Simulation summary

At the r2SCAN level, the 193Ir Mössbauer spectrum of Y5Ir2Au (I4/mcm) shows an Ir quadrupole splitting of -2.82 mm/s, an Ir-site V_zz of -17.9 ×10²¹ V/m² and an EFG asymmetry parameter η at the Ir site of 0.33.
At the r2SCAN level, recoil-free γ-ray resonance absorption by iridium-193 in LaNiIr2Al4 intermetallic (R-3m) shows an Ir quadrupole splitting of 0.41 mm/s, an Ir-site V_zz of 2.66 ×10²¹ V/m² and an EFG asymmetry parameter η at the Ir site of 0.00.
According to r2SCAN, recoil-free γ-ray resonance absorption by gold-197 in YAu2ZnAl intermetallic (I-4m2) has an Au quadrupole splitting of -1.96 mm/s, an Au-site V_zz of -18.5 ×10²¹ V/m² and an EFG asymmetry parameter η at the Au site of 0.04.
At the r2SCAN+rVV10 level, the 193Ir Mössbauer spectrum of Sn3IrS8 (R-3m) shows an Ir quadrupole splitting of 0.99 mm/s, an Ir-site V_zz of 6.43 ×10²¹ V/m² and an EFG asymmetry parameter η at the Ir site of 0.00.
At the r2SCAN+rVV10 level, recoil-free γ-ray resonance absorption by iridium-193 in barium strontium iridium silicide BaSrIrSi (R3m) shows an Ir quadrupole splitting of 3.46 mm/s, an Ir-site V_zz of 22.4 ×10²¹ V/m² and an EFG asymmetry parameter η at the Ir site of 0.00.
According to r2SCAN, recoil-free γ-ray resonance absorption by gold-197 in SrPtAuAl2 intermetallic (P4/nmm) has an Au quadrupole splitting of 0.94 mm/s, an Au-site V_zz of 8.85 ×10²¹ V/m² and an EFG asymmetry parameter η at the Au site of 0.00.
At the r2SCAN+rVV10 level, recoil-free γ-ray resonance absorption by gold-197 in copper gold tin selenide CuAuSn2Se4 (Fmm2) shows an Au quadrupole splitting of -4.65 mm/s, an Au-site V_zz of -43.6 ×10²¹ V/m² and an EFG asymmetry parameter η at the Au site of 0.18.
According to r2SCAN, recoil-free γ-ray resonance absorption by iridium-193 in Fe2IrPt2 intermetallic (Immm) has an Ir quadrupole splitting of 2.42 mm/s, an Ir-site V_zz of 13.9 ×10²¹ V/m² and an EFG asymmetry parameter η at the Ir site of 0.91.
According to r2SCAN, the 197Au Mössbauer spectrum of GdZrAu2Ga2 (P-6m2) has an Au quadrupole splitting of 3.50 mm/s, an Au-site V_zz of 33.0 ×10²¹ V/m² and an EFG asymmetry parameter η at the Au site of 0.00.
According to r2SCAN, recoil-free γ-ray resonance absorption by gold-197 in strontium gold silicide Sr2AuSi3 (Fmmm) has an Au quadrupole splitting of 4.30 mm/s, an Au-site V_zz of 40.5 ×10²¹ V/m² and an EFG asymmetry parameter η at the Au site of 0.03.
At the r2SCAN level, recoil-free γ-ray resonance absorption by gold-197 in Ag3AuZn6 intermetallic (P21/m) shows an Au quadrupole splitting of -0.18 mm/s.
At the r2SCAN level, recoil-free γ-ray resonance absorption by gold-197 in Mg2Pd5Au2 intermetallic (C2/m) shows an Au quadrupole splitting of 0.89 mm/s, an Au-site V_zz of 8.32 ×10²¹ V/m² and an EFG asymmetry parameter η at the Au site of 0.24.
At the r2SCAN level, recoil-free γ-ray resonance absorption by iridium-193 in calcium lanthanum iridium oxide Ca2LaIrO6 (P21/c) shows an Ir quadrupole splitting of 3.99 mm/s, an Ir-site V_zz of 25.8 ×10²¹ V/m² and an EFG asymmetry parameter η at the Ir site of 0.16.
At the r2SCAN level, recoil-free γ-ray resonance absorption by gold-197 in MgHfAuIn intermetallic (P4mm) shows an Au quadrupole splitting of 0.14 mm/s, an Au-site V_zz of 1.34 ×10²¹ V/m² and an EFG asymmetry parameter η at the Au site of 0.00.
According to r2SCAN, recoil-free γ-ray resonance absorption by gold-197 in Ca2AuIn7 intermetallic (P-4m2) has an Au quadrupole splitting of -1.31 mm/s, an Au-site V_zz of -12.3 ×10²¹ V/m² and an EFG asymmetry parameter η at the Au site of 0.00.
According to r2SCAN, recoil-free γ-ray resonance absorption by gold-197 in Y3Ir2Au intermetallic (P4/mmm) has an Au quadrupole splitting of 0.37 mm/s, an Au-site V_zz of 3.44 ×10²¹ V/m² and an EFG asymmetry parameter η at the Au site of 0.00.
At the r2SCAN level, recoil-free γ-ray resonance absorption by iridium-193 in LaIr2Al3 intermetallic (P6/mmm) shows an Ir quadrupole splitting of 0.48 mm/s, an Ir-site V_zz of 3.13 ×10²¹ V/m² and an EFG asymmetry parameter η at the Ir site of 0.00.
According to r2SCAN, the 197Au Mössbauer spectrum of Sr2AuIn (P4/mmm) has an Au quadrupole splitting of -0.44 mm/s, an Au-site V_zz of -4.11 ×10²¹ V/m² and an EFG asymmetry parameter η at the Au site of 0.00.
According to r2SCAN, recoil-free γ-ray resonance absorption by iridium-193 in Ni2Rh5Ir2 intermetallic (P-1) has an Ir quadrupole splitting of 0.49 mm/s, an Ir-site V_zz of 2.87 ×10²¹ V/m² and an EFG asymmetry parameter η at the Ir site of 0.82.
According to r2SCAN, recoil-free γ-ray resonance absorption by gold-197 in Sc4CoAu intermetallic (C2/c) has an Au quadrupole splitting of -2.19 mm/s, an Au-site V_zz of -20.4 ×10²¹ V/m² and an EFG asymmetry parameter η at the Au site of 0.30.
At the r2SCAN level, recoil-free γ-ray resonance absorption by gold-197 in Mg2AuGa intermetallic (P21/m) shows an Au quadrupole splitting of 1.98 mm/s, an Au-site V_zz of 18.5 ×10²¹ V/m² and an EFG asymmetry parameter η at the Au site of 0.23.
At the r2SCAN level, recoil-free γ-ray resonance absorption by iridium-193 in Ca2MnIr2 intermetallic (C2/c) shows an Ir quadrupole splitting of -3.28 mm/s and an Ir-site V_zz of -20.5 ×10²¹ V/m².
According to r2SCAN, the 197Au Mössbauer spectrum of Hf2Pt3Au (P4mm) has an Au quadrupole splitting of -1.97 mm/s, an Au-site V_zz of -18.6 ×10²¹ V/m² and an EFG asymmetry parameter η at the Au site of 0.00.
According to r2SCAN, recoil-free γ-ray resonance absorption by iridium-193 in FeNiIr2 intermetallic (I4/mmm) has an Ir quadrupole splitting of 1.68 mm/s, an Ir-site V_zz of 10.8 ×10²¹ V/m² and an EFG asymmetry parameter η at the Ir site of 0.22.
At the r2SCAN level, recoil-free γ-ray resonance absorption by gold-197 in Pt3Cu12Au intermetallic (P4/mmm) shows an Au quadrupole splitting of -0.04 mm/s.
At the r2SCAN level, the 193Ir Mössbauer spectrum of Rh5Ir (C2/m) shows an Ir quadrupole splitting of -0.17 mm/s, an Ir-site V_zz of -1.07 ×10²¹ V/m² and an EFG asymmetry parameter η at the Ir site of 0.46.
According to r2SCAN, recoil-free γ-ray resonance absorption by gold-197 in BaAu2Zn2In intermetallic (P-3m1) has an Au quadrupole splitting of 1.51 mm/s, an Au-site V_zz of 14.3 ×10²¹ V/m² and an EFG asymmetry parameter η at the Au site of 0.00.
At the r2SCAN level, recoil-free γ-ray resonance absorption by iridium-193 in Fe3Ir intermetallic (R-3m) shows an Ir quadrupole splitting of -0.77 mm/s, an Ir-site V_zz of -4.99 ×10²¹ V/m² and an EFG asymmetry parameter η at the Ir site of 0.00.
At the r2SCAN+rVV10 level, recoil-free γ-ray resonance absorption by gold-197 in C12H16AuNS (P-1) shows an Au quadrupole splitting of -8.20 mm/s, an Au-site V_zz of -76.9 ×10²¹ V/m² and an EFG asymmetry parameter η at the Au site of 0.19.
According to r2SCAN, recoil-free γ-ray resonance absorption by iridium-193 in Y3IrPd2Sn3 intermetallic (P-62m) has an Ir quadrupole splitting of 0.86 mm/s, an Ir-site V_zz of 5.55 ×10²¹ V/m² and an EFG asymmetry parameter η at the Ir site of 0.00.
At the r2SCAN level, the 193Ir Mössbauer spectrum of MnNi6Ir2 (P-1) shows an Ir quadrupole splitting of -0.58 mm/s, an Ir-site V_zz of -3.37 ×10²¹ V/m² and an EFG asymmetry parameter η at the Ir site of 0.84.
At the r2SCAN level, recoil-free γ-ray resonance absorption by iridium-193 in IrGa5 intermetallic (I4/mcm) shows an Ir quadrupole splitting of -0.60 mm/s, an Ir-site V_zz of -3.89 ×10²¹ V/m² and an EFG asymmetry parameter η at the Ir site of 0.00.